At the DD-PBE0 on HSE06 geometries level, the vacancy-vacancy pair (V_O–V_Zr) in monoclinic ordered Hf₀.₅Zr₀.₅O₂ (Pc) (polar orthorhombic phase, Hf and Zr in alternate (001) planes, charge -3, spin 1/2, on the O site with 1 Hf and 2 Zr at a mean 2.11 Å, about C1 symmetry, nucleus: O with 2 Hf at 2.13 to 2.22 Å and 2 Zr at 2.13 to 2.26 Å, 5.59 Å from the atom with the most spin) shows an a_iso(¹⁷O) of -13.3 MHz, a ¹⁷O anisotropic HFCC A_aniso (A∥ = A_iso + 2A_aniso) of -1.08 MHz, a nuclear quadrupole coupling constant of ¹⁷O of -1.40 MHz and a spin-up minus spin-down electron count in the atom's Voronoi cell of 0.010 electrons.
At the rev-vdW-DF2 level, the reaction Ta(N(CH3)2)5(NH)* → Ta(N(CH3)2)4(NH)* + N(CH3)2* on N-terminated ε-TaN(10-11) (remark: this method puts whole depositions too far uphill) shows a ΔE of reaction with adsorbates at infinite separation of -2.70 eV.